Simulation summary

compound	case	functional	remark	energy of the transition state relative to the neutral passivated site alone and a hole at the valence edge of Si0.75Ge0.25 [eV]	energy of the final state relative to the neutral passivated site alone and a hole at the valence edge of Si0.75Ge0.25 [eV]
SiO2 on Si0.75Ge0.25(110) with the in-plane lattice parameter of the Si0.75Ge0.25 fixed to that of Si	Si dangling bond (backed by three Si, a centre of the Pb family) near the interface, 0.9 Å into the Si0.75Ge0.25 from interface 1, total charge +1, reaction: Si-H → bare Si + H in a nearby bond	HSE06 hybrid DFT	one path at one site in one model; this method missed its lab check	2.73	1.99